Within DFT (r2SCAN), Al$_{4}$Ag$_{4}$Ba$_{3}$ (space group I$\bar{4}$3m) is found to have a magnetic moment per atom of 0.07 μ_B/atom. Within r2SCAN+U, Cr$_{3}$MgAc$_{4}$O$_{12}$ (space group P$\bar{1}$) is found to have a magnetic moment per atom of 0.10 μ_B/atom. Within DFT (r2SCAN), Y$_{2}$MnGa$_{6}$ (space group Fm$\bar{3}$m) is found to have a magnetic moment per atom of 0.29 μ_B/atom. W2CrRh9 (space group P4/mmm) was studied in DFT (r2SCAN), where its magnetic moment per atom equals 0.21 μ_B/atom. TiNbMn2 (space group P4/mmm) was studied in DFT (r2SCAN), where its magnetic moment per atom equals 0.15 μ_B/atom. Within r2SCAN+rVV10, MnCs$_{2}$S$_{2}$ (space group Ibam) is found to have a magnetic moment per atom of 0.00 μ_B/atom. Na4Rh3VS8 (space group R-3m) was studied in DFT (r2SCAN), where its magnetic moment per atom equals 0.00 μ_B/atom. (NH4)2ReI6 (space group P4/mnc) was studied in r2SCAN+rVV10, where its magnetic moment per atom equals 0.00 μ_B/atom. Mn$_{21}$Nb$_{2}$B$_{6}$ (space group Fm$\bar{3}$m) was studied in DFT (r2SCAN), where its magnetic moment per atom equals 0.40 μ_B/atom. Be$_{2}$CdKF$_{8}$ (space group C2/m) was studied in DFT (r2SCAN), where its magnetic moment per atom equals 0.08 μ_B/atom. Am$_{3}$AlCoS$_{7}$ (space group P6$_{3}$) was studied in DFT (r2SCAN), where its magnetic moment per atom equals 1.58 μ_B/atom. TiRbCl$_{4}$ (space group C2/c) was studied in r2SCAN+U+rVV10, where its magnetic moment per atom equals 0.17 μ_B/atom. NiNa$_{4}$TeO$_{6}$ (space group P$\bar{1}$) was studied in r2SCAN+U, where its magnetic moment per atom equals 0.17 μ_B/atom. MnMo$_{5}$W$_{6}$ (space group P$\bar{1}$) was studied in DFT (r2SCAN), where its magnetic moment per atom equals 0.00 μ_B/atom. Within DFT (r2SCAN), Zn$_{2}$La$_{2}$Ca (space group P4/mbm) is found to have a magnetic moment per atom of 0.24 μ_B/atom. Within r2SCAN+U, Sr3Fe2TcO9 (space group C2/m) is found to have a magnetic moment per atom of 0.27 μ_B/atom. Within DFT (r2SCAN), MnPt9Sb2 (space group P4/mmm) is found to have a magnetic moment per atom of 0.44 μ_B/atom. Ba$_{8}$Si (space group I4/mmm) was studied in DFT (r2SCAN), where its magnetic moment per atom equals 0.00 μ_B/atom. ZnPdMg$_{2}$Ba (space group P4/mmm) was studied in DFT (r2SCAN), where its magnetic moment per atom equals 0.07 μ_B/atom. NiV3(PO4)4 (space group Pm) was studied in r2SCAN+U, where its magnetic moment per atom equals 0.29 μ_B/atom. Within DFT (r2SCAN), Co6NiP4 (space group P-6m2) is found to have a magnetic moment per atom of 0.00 μ_B/atom. Within r2SCAN+U, SrMgCoF6 (space group P-31c) is found to have a magnetic moment per atom of 0.33 μ_B/atom. Within r2SCAN+U+rVV10, MoICl$_{3}$ (space group Cc) is found to have a magnetic moment per atom of 0.40 μ_B/atom. Ti5NbSn2 (space group I4/mmm) was studied in DFT (r2SCAN), where its magnetic moment per atom equals 0.00 μ_B/atom.